Within HSE06, Ni-site Au (next to 3 Sb) in La2 Ni2 P1 Sb1 [P-6m2, No. 187] (sublattice concentration 1/8) is found to have a density of electronic states g(E) within roughly 0.4 eV on either side of the Fermi level of 0.422 states/eV per atom.

Within PBEsol, Al-site Si (site 3 of 3) in Al4 Ca2 Ge1 Pd3 [P-4m2, No. 115] (doped with 25% silicon) is found to have a density of electronic states g(E) within roughly 0.4 eV on either side of the Fermi level of 0.446 states/eV per atom.

Ge7 Hf10 [P-31m, No. 162] was studied in r²SCAN, where its density of electronic states g(E) within roughly 0.4 eV on either side of the Fermi level equals 0.501 states/eV per atom.

Within r²SCAN, Fe1 Mg4 Pd4 Pt5 [Cm, No. 8] (middle dopant pair) is found to have a density of electronic states g(E) within roughly 0.4 eV on either side of the Fermi level of 0.506 states/eV per atom, a near-E_F spin polarization of -18.21 %, a total magnetization of the cell of 7.816 μB, a highest spin magnetic moment among all atomic sites of 3.491 μB and an energy of the pair relative to the two isolated defects of 1.000 eV.

Within r²SCAN, Al substituting for V in B2 VRu [Pm-3m] (1 in 16) (remark: doubtful) is found to have a density of electronic states g(E) within roughly 0.4 eV on either side of the Fermi level of 1.339 states/eV per atom.

A two-dimensional structure of S4 Se2 Sn2 Ta1 was studied in r²SCAN, where its density of electronic states g(E) within roughly 0.4 eV on either side of the Fermi level equals 0.245 states/eV per atom.

Within HSE06, a neutral Xe interstitial defect in Ba1 Os4 Sb12 [Im-3, No. 204] (34 atoms per supercell) (remark: doubtful: the cell, or its vacuum, may be too small for this result) is found to have a density of electronic states g(E) within roughly 0.4 eV on either side of the Fermi level of 0.233 states/eV per atom.

AgAl [Fd-3m] was studied in PBEsol, where its density of electronic states g(E) within roughly 0.4 eV on either side of the Fermi level equals 0.352 states/eV per atom.

Within r2SCAN+rVV10, AlB2-type HfB2 [P6/mmm] is found to have a density of electronic states g(E) within roughly 0.4 eV on either side of the Fermi level of 0.094 states/eV per atom.

A neutral missing Sc atom (next to 2 As, 1 Se and 3 Te) in As2 Sc6 Se1 Te3 [C2/m, No. 12] (36 atoms per supercell) was studied in PBEsol, where its density of electronic states g(E) within roughly 0.4 eV on either side of the Fermi level equals 0.437 states/eV per atom.

A neutral Pd vacancy (site 2 of 3) in Ba2Pd4ZnIn3 [C222] (30-atom cell) was studied in r²SCAN, where its density of electronic states g(E) within roughly 0.4 eV on either side of the Fermi level equals 0.510 states/eV per atom.

Within HSE06, Sc6Ag5Bi [Immm] is found to have a density of electronic states g(E) within roughly 0.4 eV on either side of the Fermi level of 0.577 states/eV per atom.

N-site O (site 2 of 4) in C3 N4 Nb4 Ta3 [P3m1, No. 156] (doped with 8.33% oxygen) was studied in r2SCAN-L, where its density of electronic states g(E) within roughly 0.4 eV on either side of the Fermi level equals 0.443 states/eV per atom.

Within vdW-DF-C09, P-site S in Ba1 P1 Pd1 [P213, No. 198] (sublattice concentration 1/16) is found to have a density of electronic states g(E) within roughly 0.4 eV on either side of the Fermi level of 0.429 states/eV per atom.

Hf2CoGe2 [Cmmm] was studied in PBEsol, where its density of electronic states g(E) within roughly 0.4 eV on either side of the Fermi level equals 0.468 states/eV per atom.

Within r2SCAN+SOC, neutral Sc on the Zn site (site 1 of 3) in Au4 Sc1 Zn3 [P4/mmm, No. 123] (32 atoms per supercell) is found to have a density of electronic states g(E) within roughly 0.4 eV on either side of the Fermi level of 0.402 states/eV per atom.

Within HSE06, a neutral Al vacancy (site 3 of 5) in La2GaAl7 [P4mm] (30-atom cell) (remark: doubtful: the average over energy may be far from the value at the Fermi level itself, and can even change the other way) is found to have a density of electronic states g(E) within roughly 0.4 eV on either side of the Fermi level of 0.377 states/eV per atom.

Within PBEsol, Al1 Au2 Sc3 Zn3 [Cm, No. 8] is found to have a density of electronic states g(E) within roughly 0.4 eV on either side of the Fermi level of 0.610 states/eV per atom.

Within HSE06, Sr substituting for Hf in Hf2S [P63/mmc] (1 in 16) is found to have a density of electronic states g(E) within roughly 0.4 eV on either side of the Fermi level of 0.213 states/eV per atom.

Within TASK, a neutral C interstitial defect in Ni1 Si1 Zr1 [Imm2, No. 44] (24 atoms per supercell) is found to have a density of electronic states g(E) within roughly 0.4 eV on either side of the Fermi level of 0.469 states/eV per atom.

Within r²SCAN, Al-site B (next to 1 N) in Al2 As1 In3 N4 [Cm, No. 8] (sublattice concentration 1/6) is found to have a density of electronic states g(E) within roughly 0.4 eV on either side of the Fermi level of 0.048 states/eV per atom.

Al2 Ba1 Mg5 [Immm, No. 71] was studied in r²SCAN, where its density of electronic states g(E) within roughly 0.4 eV on either side of the Fermi level equals 0.394 states/eV per atom.

Within SCAN, Au1 In1 Sn1 [P42/mmc, No. 131] is found to have a density of electronic states g(E) within roughly 0.4 eV on either side of the Fermi level of 0.302 states/eV per atom.

Within PBEsol, Al2 Ca1 Zn2 [Cmme, No. 67] is found to have a density of electronic states g(E) within roughly 0.4 eV on either side of the Fermi level of 0.345 states/eV per atom.

Within r²SCAN, Ag-site Ni in Ag2 Au3 In3 [P63/mcm, No. 193] (sublattice concentration 1/8) is found to have a density of electronic states g(E) within roughly 0.4 eV on either side of the Fermi level of 0.294 states/eV per atom.

P substituting for N (site 3 of 3) in Nb2W5C2N5 [P-6m2] (20% P) was studied in r²SCAN, where its density of electronic states g(E) within roughly 0.4 eV on either side of the Fermi level equals 0.311 states/eV per atom.

Within TM, neutral Sn on the Ag site in Ag2 Mg1 Sn1 [P4/mmm, No. 123] (32 atoms per supercell) is found to have a density of electronic states g(E) within roughly 0.4 eV on either side of the Fermi level of 0.321 states/eV per atom.

Ba1 Ga4 [I4/mmm, No. 139] was studied in HSE06 (remark: doubtful), where its density of electronic states g(E) within roughly 0.4 eV on either side of the Fermi level equals 0.212 states/eV per atom.

Y8C3N [R-3m] was studied in BEEF-vdW, where its density of electronic states g(E) within roughly 0.4 eV on either side of the Fermi level equals 0.796 states/eV per atom.

A sheet of NiNb2S4Se2 was studied in r²SCAN, where its density of electronic states g(E) within roughly 0.4 eV on either side of the Fermi level equals 0.175 states/eV per atom.

Within r2SCAN+SOC, Mg-site Cd in Ir1 Mg1 Pt1 Sc1 [P4mm, No. 99] (sublattice concentration 1/8) is found to have a density of electronic states g(E) within roughly 0.4 eV on either side of the Fermi level of 0.232 states/eV per atom.

Within PBEsol, Hf3AlN [Cmcm] is found to have a density of electronic states g(E) within roughly 0.4 eV on either side of the Fermi level of 0.507 states/eV per atom.